The (111) surface of Cs2AgYBr6 (Fm-3m) was studied in DFT (r2SCAN), where its surface energy equals 0.15 J m-2.
a (041)-oriented Al1 B2 Sc2 surface (Cmmm) was studied in DFT (r2SCAN), where its vacuum work function equals 3.75 eV.
Within DFT (r2SCAN), Ca2 Ge1 Zn5 (Cmcm) is found to have an electrical resistivity due to phonon scattering at 300 K along the least resistive direction of 36.98 uOhm cm.
Pr2IrZn (P21/m) was studied in DFT (r2SCAN), where its formation energy per atom equals -0.57 eV atom⁻¹.